DFT results

| Formula | Symmetry | Case | Functional | Remark | Result |
|---|---|---|---|---|---|
| one F atom replacing one O atom in amorphous In-Ga-Zn oxide (In:Ga:Zn atomic ratio 1:2:1) | - | mean over sites | DFT-HSE06 | a learned potential made the glass; not checked against measurements; the sites that gave a value needn't be typical | Fermi level, counted upwards from the conduction band minimum, at which the ion takes two electrons and parts into a neutral O vacancy and a distant ion (charge +1) 0.51 eV |
| SiH3CH3* → CH3* + SiH3* over CoSi(100) terminated by Co and Si, iPr-amd precoverage 1.3 nm⁻² | - | 1.56 nm² cell, iPr-amd: N,N'-diisopropylacetamidinate | optB88-vdW//rev-vdW-DF2 | not checked against measurements; it may split as it lands | reaction energy (each species adsorbed separately) -0.09 eV |
| wurtzite aluminium nitride | - | defect pair of S substituting for N and Ca substituting for Al (S_N–Ca_Al), charge 0 | DFT-r2SCAN | such values missed their lab check | initial-state N 1s binding-energy shift from the perfect crystal (mean over 3 atoms 2.6 Å from the defect's centre) -1.09 eV; initial-state N 1s binding-energy shift from the perfect crystal (one atom 3.8 Å from the defect's centre) 0.47 eV; initial-state N 1s binding-energy shift from the perfect crystal (mean over 3 atoms 4.1 Å from the defect's centre) 0.15 eV |
| HfO2 (hafnium(IV) oxide) | Pca2_1 | defect pair of the O self-interstitial and Ti substituting for Hf (O_i–Ti_Hf), charge +2, at a 3-fold site of O, C1 symmetry, atom: the defect's O with the longer distance to its nearest O, with 1 O and 3 Hf as neighbours | DFT-r2SCAN | - | on-site force constant (stiffest axis, with all other atoms held) 27.7 eV/Å²; on-site force constant (middle axis, with all other atoms held) 12.6 eV/Å²; on-site force constant (softest axis, with all other atoms held) 8.84 eV/Å² |